gallium(III) arsenide (GaAs) in F-43m, Ge replacing As at the coherent twin interface with (111) twin plane, rotational twin, charge state -1 by r2SCAN (VASP) (remark: not checked against measurements; uncertain by about 0.005 eV from the potential step across the fault) => segregation energy (on the site nearest the fault plane, negative if bound, from the side of the polar fault on which the guest's energy is lower) 0.015 eV, segregation energy (on the lowest site near the fault, negative if bound, from the side of the polar fault on which the guest's energy is lower) 0.000 eV
W(110), with half a layer of O in threefold hollows (2×1), reaction aniline → NHPh* + H* (by N-H scission, on the surface's metal atoms), 1.13 nm² cell by rev-vdW-DF2//r2SCAN+rVV10 (remark: not checked against measurements) => reaction energy (from the separated reactants to the adsorbed products) -1.64 eV
gold (Au) in Fm-3m, F(i) defect by r2SCAN (remark: not checked against measurements) => formation energy relative to that of F's most stable site 0.78 eV
electron-induced heterolytic cleavage PH2I → PH2⁺ + I⁻ in the gas phase by B2GP-PLYP-D3(BJ)//ωB97X-D3(BJ) (remark: not checked against measurements) => thermochemical threshold energy at 0 K 8.95 eV
Lu5Si3C in P6_3/mcm, r²SCAN geometry by r2SCAN + Boltzmann transport with a constant mean free path (remark: not checked against measurements) => transverse orbital magnetoresistance Δρ/ρ (averaged over three axes, with field times mean free path at 100 T nm) 2.2 %, transverse orbital magnetoresistance Δρ/ρ (averaged over three axes, with field times mean free path at 1000 T nm) 44 %, longitudinal orbital magnetoresistance Δρ/ρ (averaged over three axes, with field times mean free path at 100 T nm) 1.1 %, longitudinal orbital magnetoresistance Δρ/ρ (averaged over three axes, with field times mean free path at 1000 T nm) 17 %
OH-terminated amorphous Al2O3 (7.2 OH nm⁻²), reaction Mo(MeCp)(CO)2(NO) → Mo(MeCp)(CO)(NO)* + CO (Mo(MeCp)(CO)2(NO) = dicarbonyl(methylcyclopentadienyl)(nitrosyl)molybdenum) at a full inhibitor layer of acetic acid (bound by AcOH + OH* → C2H3O2* + H2O; 5.4 per nm²), less one molecule per cell,, supercell area 1.11 nm², p_gas = 10 Pa by transition-state theory on ωB97M-V//r2SCAN+rVV10 (remark: not checked against measurements; one patch of a glass that a learned potential made; the reference layer relaxed to a lower form; the slab has a lower form; with estimated vibrations) => log10 of the rate constant of the reaction from the adsorbed state in s⁻¹ (250 °C) -15.8
a-InGaZnO4 cooled at a rate of 3 × 10¹² K/s, O atom (bonded to 2 In, 1 Ga and 1 Zn; 3.35 Å from the defect) at interstitial H (charge +1; as a hydroxyl; nearest metals Ga at 2.3 Å, Ga at 2.4 Å, In at 2.6 Å, Ga at 3.0 Å and Ga at 3.0 Å) by r2SCAN (remark: such values missed their lab check; a learned potential made the glass) => quadrupole coupling C_Q of ¹⁷O 2.15 MHz, field-gradient asymmetry η 0.27
the gas-phase dissociative electron attachment e⁻ + TeO2Cl2 → TeO2Cl⁻ + Cl by r2SCAN-D4//ωB97X-D3(BJ) (remark: not checked against measurements) => thermochemical threshold energy at 0 K -2.09 eV
H interstitial near the interfaces of a HfO2/SiO2/Si(001) gate stack, in amorphous SiO2, 0.2 Å from interface 1 (SiO2 on the top Si(001) surface), bonded to 2 Si for q = +1 and 1 Si for q = -1 by r2SCAN (remark: one site in one model; its depth differs with its charge; the same calculation in HSE06 missed its lab check) => effective correlation energy U (charge 0) -0.06 eV
PH3 adsorbed on the Si-terminated Mo3Si(110) surface by rev-vdW-DF2 (remark: this method missed its lab check) => adsorption energy (negative if bound) -1.33 eV
gas-phase dissociative ionization e⁻ + Si(NMe2)3(OEt) → Si(NMe2)2(OEt)⁺ + NMe2 + 2 e⁻ by ωB97M-V//ωB97X-D3(BJ) (remark: not checked against measurements) => thermochemical threshold energy at 0 K 9.48 eV
cubic aluminium phosphide, O(P) defect, defect charge -1, O in a relaxed off-site position, scattering by free carriers excluded, 1e20 defects per cm³ by HSE06 (partly with r2SCAN force constants) + T-matrix and Boltzmann transport (remark: the same calculation in r2SCAN missed its lab check on dopants that give free carriers; the defect's scattering is probably a little low) => reduction of the lattice thermal conductivity at 300 K 54 %, added thermal resistivity at 300 K 11 m K/kW
a Si dangling bond (backed by two Si and one Ge) near the interface of HfO2/SiO2 on Si0.75Ge0.25(001) strained to Si, 0.5 Å into the Si0.75Ge0.25 from interface 1, the upper (001) face of Si0.75Ge0.25 against SiO2 by HSE06 (remark: one site in one model; one charge is only metastable; this method failed its lab check on Si and SiC) => transition level above valence band of Si0.75Ge0.25 (+1/0) -0.08 eV, transition level below conduction band of Si0.75Ge0.25 (+1/0) 1.00 eV, transition level above valence band of amorphous SiO2 (+1/0) 4.13 eV, transition level below conduction band of amorphous SiO2 (+1/0) 3.34 eV, transition level above valence band of amorphous HfO2 (+1/0) 3.37 eV, transition level below conduction band of amorphous HfO2 (+1/0) 2.18 eV
gaseous BCl(OtBu), name: (tert-butoxo)chloroboron by binary-encounter-Bethe (BEB) theory on Hartree-Fock orbitals with an ωB97M-V threshold (remark: not checked against measurements) => total electron-impact ionization cross section at 8 eV 0.0291 Å², total electron-impact ionization cross section at 10 eV 0.279 Å², total electron-impact ionization cross section at 12 eV 0.504 Å², total electron-impact ionization cross section at 15 eV 1.51 Å², total electron-impact ionization cross section at 20 eV 4.87 Å², total electron-impact ionization cross section at 30 eV 10.2 Å²
OH adsorbed on bare Ni(111), coverage 1.20 per nm², intact by vdW-DF2 (remark: the same calculation in r2SCAN+rVV10 missed its lab check) => adsorption energy (negative if bound) -3.09 eV
Ga-substituted wurtzite Al0.75Sc0.25N (16.7% cation-site substitution), film orientation (0001), -2% biaxial strain, single quasi-random Al28Sc12Ga8N48 supercell, mono-domain by PBEsol (remark: not checked against measurements) => piezoelectric constant e33 1.49 C/m², piezoelectric constant e31 -0.75 C/m², piezoelectric constant e15 -0.43 C/m², piezoelectric constant e31,f of a clamped film -1.41 C/m²
N on O's site in amorphous In-Zn oxide (In:Zn = 5:1), charge +1, as N bonded to an O, with O bonded to Zn at 1.95 Å, In at 2.28 Å, and N bonded to In at 2.08 Å, In at 2.08 Å, In at 2.22 Å by r2SCAN (remark: a learned potential made the glass) => O-N bond length 1.543 Å, highest harmonic wavenumber of the defect's atoms, with the host held 803 cm-1, Bader charge of that O -0.89 e, Bader charge of that N -0.92 e
Si28B6P4O75 glass (a borophosphosilicate with Si, B and P in the atomic proportions 14:3:2), reaction P-O + H2O → P-OH + H-O of one molecule with one P-O bond, lowest among the bonds of this kind examined by rev-vdW-DF2 on r2SCAN+rVV10 geometries (remark: the same calculation in r2SCAN+rVV10 missed its lab check on reaction energies; the glass is a bond-switching model) => reaction energy (from the free gas and the empty glass, negative if favourable) -0.67 eV
unimolecular decomposition of TiF3(NH2)(g) to TiF2(NH2)(g) and F(g) by B2GP-PLYP-D3(BJ)//ωB97X-D3(BJ) (remark: not checked against measurements) => bond dissociation energy at 0 K 5.79 eV
reaction Al(CH3)(Cp)* → Al(Cp)* + CH3* on Al/Ni-terminated NiAl(110) by RPBE//rev-vdW-DF2 (remark: this method puts whole depositions too far uphill) => reaction energy (each species adsorbed separately) -0.19 eV
zinc-blende InAs in F-43m, N on As's site, neutral, 1e20 defects/cm³ by PBEsol (partly with r2SCAN force constants) + T-matrix and Boltzmann transport (remark: the same calculation in r2SCAN missed its lab check; the host's gap nearly or wholly closes in this functional) => mean phonon-defect scattering rate (0.5 THz) 0.037 ns⁻¹, mean phonon-defect scattering rate (1 THz) 1.9 ns⁻¹, mean phonon-defect scattering rate (1.5 THz) 45 ns⁻¹, mean phonon-defect scattering rate (2 THz) 67 ns⁻¹
PtAl in P2_13, substrate-free layer, 1.13 nm thick, parallel to the (111) plane, asymmetric slab of 16 atomic layers, Pt-terminated top surface cut 0.87 Å above the next Al layer by r2SCAN => relaxed interlayer spacing (layers 1 and 2 from the top) 0.597 Å, relaxed interlayer spacing (layers 2 and 3 from the top) 0.808 Å, relaxed interlayer spacing (layers 3 and 4 from the top) 0.978 Å
gaseous Mo(C6H6)(CO)3 by PBE0-D3(BJ) => dipole moment 5.93 D, HOMO energy -6.12 eV, calculated HOMO-LUMO gap 4.68 eV, zero-point energy 336.4 kJ/mol, standard entropy at 298 K 447 J/(mol K)
OH-terminated amorphous SiO2 (4.1 OH nm⁻²), tetrakis(ethylmethylamido)hafnium adsorbed on a full inhibitor layer of bis(dimethylamino)dimethylsilane (bound by SiMe2(NMe2)2 + H* → SiC4H12N* + C2H7N; 2.1 per nm²), less one molecule per cell,, supercell area 1.45 nm², p_gas = 10 Pa by transition-state theory on r2SCAN+rVV10 (remark: not checked against measurements; one patch of a glass that a learned potential made; the reference layer relaxed to a lower form; the slab has a lower form; with estimated vibrations) => log10 of the equilibrium fractional coverage by the intact molecule, ignoring reactions (250 °C) -8.9